First-principles data

1. dissociative ionization of gas-phase GeF(hmds) via e⁻ + GeF(hmds) → GeF + hmds⁺ (rearranged isomer) + 2 e⁻, hmds: bis(trimethylsilyl)amido: B2GP-PLYP-D3(BJ)//ωB97X-D3(BJ) (remark: not checked against measurements) thermochemical threshold energy at 0 K 9.74 eV
2. the reaction RhCl(CO)2* → RhCl(CO)* + CO* on Si-terminated MnP-type RhSi(011) (axes b < a < c) precovered with 12.6 Si per nm², 1.58 nm² cell: harmonic transition-state theory on rev-vdW-DF2 (remark: this method missed its lab check on clean surfaces' barriers; the surface itself rearranges; an adsorbed state may be short-lived; it may split as it lands; the search may have missed a lower arrangement of the layer; only an estimate, as no saddle converged; may be too fast, as any rise to the separated fragments isn't counted) log10 of the forward rate constant in s⁻¹ (200 °C) 2.2, log10 of the forward rate constant in s⁻¹ (300 °C) 4.2, log10 of the forward rate constant in s⁻¹ (400 °C) 5.6
3. alpha-quartz SiO2, interstitial copper atom complexed with substitutional carbon on the oxygen site, spin magnetic moments of 2 and 1 μB in charge states +1 and 0, respectively: HSE06 (remark: the spin is unsure; one vibration describes it poorly; such values missed their lab check) Huang Rhys factor (charge +1, from the geometry of charge 0) 51, effective phonon energy (charge +1, along the +1/0 configuration coordinate) 15 meV, Huang Rhys factor (charge 0, from the geometry of charge +1) 85, effective phonon energy (charge 0, along the +1/0 configuration coordinate) 13 meV, emission width at 0 K (electron capture at charge +1) 0.53 eV, emission width at 0 K (hole capture at charge 0) 0.49 eV
4. gas-phase addition WO2Cl2 + SiH3N(CH3)2 → WO(N(CH3)2)(SiH3O)Cl2: ωB97X-D3(BJ) activation entropy at 298 K and 1 bar (from separated reactants, singlet path) -209.6 J/(mol K), zero-point contribution to the activation enthalpy (from separated reactants, singlet path) 9.1 kJ/mol
5. fluorine substituting for oxygen in amorphous InGaZnO4 with a low density of 5.24 g/cm³, in place of an O atom that had two Ga neighbors at 1.84 and 1.84 Å and one Zn neighbor at 2.04 Å: DD-PBE0 (remark: a learned potential made the glass; not checked against measurements; one site in one model) Fermi level, counted upwards from the conduction band minimum, at which the ion takes two electrons and parts into a neutral O vacancy and a distant ion (charge +1) -0.30 eV
6. baddeleyite (ZrO2), substitutional tantalum on the zirconium site complexed with substitutional nitrogen on the oxygen site, charge -1, spin 1/2, on the O site with 4 Zr at a mean 2.21 Å, about C1 symmetry, nucleus: N with 1 Ta at 2.11 Å and 3 Zr at 2.12 to 2.19 Å, part of the defect, 2.11 Å from the atom with the most spin: HSE06 net p spin on the atom (in its PAW sphere) -0.009 electrons
7. one Se atom on suspended monolayer h-BN with a tetravacancy from removing one N and its three nearest neighbours, its 6 edge atoms each passivated by one H, permeation TS: r2SCAN+rVV10 (remark: within the noise) harmonic wavenumber of the guest with the sheet held still (3rd highest mode, negative if imaginary) -36 cm-1
8. amorphous In-Ga oxide (In:Ga = 3:1), O atom (bonded to 3 In and 1 Ga at 1.88 to 2.29 Å), defect-free, quenched sample 5: LAK on r2SCAN geometries (remark: such values missed their lab check; a learned potential made the glass) quadrupole coupling C_Q of ¹⁷O 1.68 MHz
9. non-crystalline Al2O3 layer over a non-crystalline SiO2 underlayer, O atom (bonded to 2 Si at 1.61 to 1.62 Å with an angle of 122°; 3.4 Å from the defect's centre; 1.7 Å into the amorphous SiO2 from the interface) at interstitial H (charge -1; 3.8 Å into the amorphous SiO2 from the interface) in a stack: PBEsol ΔSCF on HSE06 geometries (remark: atoms' shifts narrowly missed their lab check; one small model of the interface; atoms move off their sites; includes this model's interface dipole) final-state (screening) part of the O 1s shift (relative to the mean line inside the amorphous Al2O3 without the defect) 0.52 eV
10. cubic Sc2O3 (Ia-3), C on O's site, in the growth that favours it most, with chemical potentials relative to the elements of 0 eV for C and -5.36 eV for O: r2SCAN with HSE06 band edges (remark: an unsure finite-size correction; not checked against measurements) formation energy with Fermi level at valence band top (charge +6) -9.81 eV
11. clean GaAs(001)-c(4×4)α, reaction Si2H6(g) → SiH3* + SiH3* (dissociative adsorption; SiH3 goes to the Ga atom and SiH3 to the As atom) at the two atoms of one dimer (bare Ga and bare As), the dimer is the middle one of its block, 1.28 nm² cell: RPBE//r2SCAN+rVV10 (remark: not checked against measurements) adsorption energy before reaction (negative if bound) 0.28 eV, reaction energy (from the separated reactants to the product) -0.14 eV
12. In-Ga-Zn oxide (amorphous, 1:1:2 metal atomic ratio), O atom (bonded to 2 Ga and 1 Zn; 3.75 Å from the defect) at an O vacancy holding one H (charge +1; as H on metal; the missing O was bonded to 1 In and 2 Zn; nearest metals Zn at 1.9 Å, Zn at 1.9 Å, In at 2.8 Å, Ga at 3.2 Å and Ga at 3.4 Å): HSE06 on r2SCAN geometries (remark: such values missed their lab check; a learned potential made the glass) quadrupole coupling C_Q of ¹⁷O 4.71 MHz
13. reaction NiCp(NO)* → Ni(NO)* + (Cp)* on Ni/Si-terminated NiSi(111) precovered with 4.3 I per nm², cell cross-section 1.16 nm^2: harmonic transition-state theory on optB88-vdW//rev-vdW-DF2 (remark: the same calculation in rev-vdW-DF2 missed its lab check on clean surfaces' barriers; the layer rearranges into a higher form than its reference, and a lower one may exist; the saddle has no imaginary mode on a rigid slab; DFT didn't follow the whole path; the saddle is mainly another motion than the bond's breaking; may be too fast, as any rise to the separated fragments isn't counted; further bonds break past the saddle) log10 of the forward rate constant in s⁻¹ (200 °C) -5.2, log10 of the forward rate constant in s⁻¹ (300 °C) -2.2, log10 of the forward rate constant in s⁻¹ (400 °C) 0.0
14. S diffusing outward at the Si-terminated (112) surface of WSi2 (tetragonal), 1.2 S nm⁻², initial state: lowest-energy site 2.15–4.3 Å deep, final state: lowest-energy site ≤ 2.15 Å deep: rev-vdW-DF2 (remark: not checked against measurements; metastable, as a structure with a displaced host atom lies over 1 eV lower; a lower route may have been missed; the saddle leads to a state with a displaced host atom; not the effective barrier, as the route passes a lower minimum that would trap the atom) energy of the saddle point relative to the starting site (without zero-point energy) 0.62 eV
15. the gas-phase abstraction Sc(N(CH3)2)3 + O → Sc(CH3NCH2)(N(CH3)2)2 + OH: PBE0-D3(BJ)//ωB97X-D3(BJ) (remark: the same calculation in ωB97M-V missed its lab check on transition metals' reaction enthalpies) reaction enthalpy at 298 K -94.3 kJ/mol
16. AlN (P63mc), Ge on Al's site at the threading edge (a-type) dislocation, Burgers vector 1/3⟨11-20⟩, line along [0001], glide plane (1-100), core structure: 4 ring, one defect per 10.0 Å of line: HSE06 on r2SCAN geometries (remark: the same calculation in r2SCAN missed its lab check in Si; the clean core has a lower form, which was corrected for; the core shifts or is rebuilt, so it depends on the defects' spacing) binding energy to the dislocation (positive if they attract, Fermi level at mid-gap, charge -1 at the core and +1 in the bulk) 0.77 eV, binding energy to the dislocation (positive if they attract, charge +1) 0.29 eV, binding energy to the dislocation (positive if they attract, charge -1) 4.70 eV
17. Si diffusion along the coincidence interface of Mo(001) with TiN(001), surface cell ratio 8:9, misorientation 45°, ε1 = -0.7% and ε2 = -0.7% in TiN: PBEsol (remark: the same calculation in r2SCAN missed its lab check; an idealized interface) energy of the substitutional Si above the most stable state of Si there 0.00 eV, energy of the pair of substitutional Si and a vacancy on Mo sites above the most stable state of Si there 0.87 eV, energy of the Si interstitial or interstitialcy above the most stable state of Si there 1.57 eV
18. the gas-phase protolysis GeCl4 + CH3CH2OH → GeCl3OCH2CH3 + HCl: PW6B95-D3(BJ)//ωB97X-D3(BJ) reaction enthalpy at 298 K 17.2 kJ/mol
19. a-InGaO (In:Ga = 1:5), O atom (of a hydroxyl; neighbours Ga at 1.84 Å (which has 4 O), Ga at 1.89 Å (5 O); H at 1.027 Å; 1.03 Å from the defect) at interstitial H (charge +1; as a hydroxyl; nearest metals Ga at 2.3 Å, Ga at 2.5 Å, In at 2.8 Å, Ga at 2.8 Å and In at 3.3 Å): LAK with a full core hole on r2SCAN geometries (remark: such values missed their lab check; a learned potential made the glass; includes a lasting rearrangement of the glass) shift of the onset of the O K-edge absorption (relative to the same atom without the defect) 0.74 eV, shift of the centroid of the O K-edge absorption (relative to the same atom without the defect) 1.38 eV
20. Bi on Ta's site in amorphous Ru50Ta50, mean over sites: r2SCAN (remark: not checked against measurements; a learned potential made the glass; only 2 sites gave a value) substitution energy (against bulk Bi and bulk Ta) 1.93 eV
21. gas-phase dissociative electron attachment e⁻ + Hf(NHMe)(NMe2)3 → Hf(NMe2)3 + NHMe⁻: PBE0-D3(BJ)//ωB97X-D3(BJ) (remark: not checked against measurements) thermochemical threshold energy at 0 K 3.88 eV
22. antipolar orthorhombic (Pbca) HfO2 doped with 6.25 cat.% La, charge-compensated by oxygen vacancies on 1.56% of the O sites, epitaxially strained to the (001) plane of the polar phase at -1% biaxial strain, in its own lowest-energy orientation, single Hf30La2O63 SQS: r2SCAN (remark: not checked against measurements) shortest edge of the pseudocubic cell 5.006 Å, middle edge of the pseudocubic cell 5.130 Å, longest edge of the pseudocubic cell 5.228 Å
23. reaction Rh(EtCp)(chd)* → Rh(chd)* + (EtCp)* on Rh(211) precovered with 11.2 H per nm², 1.78 nm² cell, chd: 1,3-cyclohexadiene: harmonic transition-state theory on RPBE//rev-vdW-DF2 (remark: the saddle has no imaginary mode on a rigid slab; an earlier saddle may be higher; may be too fast, as any rise to the separated fragments isn't counted; the reactant is unbound in this method, so this means little) log10 of the forward rate constant in s⁻¹ (200 °C) 10.9, log10 of the forward rate constant in s⁻¹ (300 °C) 11.3, log10 of the forward rate constant in s⁻¹ (400 °C) 11.6
24. wurtzite GaN, interstitial chlorine atom, charge state +1, free-carrier scattering neglected, defect concentration 1 × 10²⁰ cm⁻³, directionally averaged: r2SCAN + T-matrix and Boltzmann transport (remark: this method missed its lab check on dopants that give free carriers; the defect's scattering is probably a little low) lattice thermal conductivity at 300 K (free paths limited by boundaries to 20 nm) 15.0 W/(m K), lattice thermal conductivity at 300 K (free paths limited by boundaries to 100 nm) 29.4 W/(m K), lattice thermal conductivity at 300 K (free paths limited by boundaries to 1000 nm) 45.1 W/(m K)
25. a-GaZnO (Ga:Zn = 5:1), O atom (bonded to 3 Ga at 1.83 to 2.07 Å), quenched, defect-free, sample ID 5: r2SCAN with semicore states (remark: such values missed their lab check; a learned potential made the glass) quadrupole coupling C_Q of ¹⁷O 5.65 MHz
26. 4H-SiC (P63mc), Be on Si's site next to Cl on C's site, 4H polytype, charge -1, on the Si site with 4 C at 1.88 to 1.89 Å and the C site with 4 Si at 1.88 to 1.90 Å, atom: Cl with 3 Si at 2.20 to 2.64 Å and 1 Be at 2.22 Å, part of the defect: PBEsol ΔSCF on r2SCAN geometries (remark: such values missed their lab check, which had only other elements) core-level Cl 2p binding-energy shift (relative to Cl on C's site at charge +3) -2.22 eV
27. reaction Mo((CH3)3CN)2(CH3NCH2)(N(CH3)2)* → Mo((CH3)3CN)2(N(CH3)2)* + CH3NCH2* on Si-terminated Mo5Si3(110): optB88-vdW//rev-vdW-DF2 (remark: this method puts whole depositions too far uphill) reaction energy (each species adsorbed separately) -1.62 eV
28. monoclinic HfO2 (P21/c), Cu on Hf's site, charge -2, 1 unpaired electron, Cu relaxed off the site, no free-carrier scattering, 1e20 defects/cm³: r2SCAN + T-matrix and Boltzmann transport (remark: this method missed its lab check on dopants that give free carriers; leaves out scattering by the defect's spin or reorientation; the host's anharmonic force constants fit less well than usual) mean phonon-defect scattering rate from the mass change alone (1.5 THz) 0.45 ns⁻¹, mean phonon-defect scattering rate from the mass change alone (2 THz) 1.4 ns⁻¹, mean phonon-defect scattering rate from the mass change alone (3 THz) 9.1 ns⁻¹, mean phonon-defect scattering rate from the mass change alone (4 THz) 32 ns⁻¹, mean phonon-defect scattering rate from the mass change alone (6 THz) 46 ns⁻¹, mean phonon-defect scattering rate from the mass change alone (8 THz) 37 ns⁻¹
29. Ag (No. 225), Ag vacancy at the coherent twin boundary on (111), relative to the bulk site: PBEsol on rescaled r2SCAN geometries (VASP) (remark: not checked against measurements) site energy (0.0 Å from the fault's middle, in hexagonal stacking) 0.001 eV, site energy (2.4 Å from the fault's middle, in cubic stacking) -0.001 eV
30. atomic Pt on a single ZrS2 sheet (1T polytype, isolated adatom): PBEsol (remark: the same calculation in r2SCAN+rVV10 missed its lab check on barriers) hopping diffusion barrier in the easiest direction 0.731 eV
31. sphalerite ZnTe, substitutional boron on the zinc site, charge state +1, free-carrier scattering neglected, defect concentration 1 × 10²⁰ cm⁻³: PBEsol (partly with r2SCAN force constants) + T-matrix and Boltzmann transport (remark: the same calculation in r2SCAN missed its lab check on dopants that give free carriers; the defect's scattering is probably a little low) mean phonon-defect scattering rate from the force-constant change alone (0.5 THz) 0.050 ns⁻¹, mean phonon-defect scattering rate from the force-constant change alone (1 THz) 2.1 ns⁻¹, mean phonon-defect scattering rate from the force-constant change alone (1.5 THz) 24 ns⁻¹, mean phonon-defect scattering rate from the force-constant change alone (2 THz) 56 ns⁻¹
32. reaction Ni(acac)* → Ni* + acac* on Al-terminated Ni2Al3(10-11), acac: acetylacetonate: r2SCAN+rVV10//rev-vdW-DF2 (remark: this method puts whole depositions too far uphill) reaction energy (each species adsorbed separately) 0.08 eV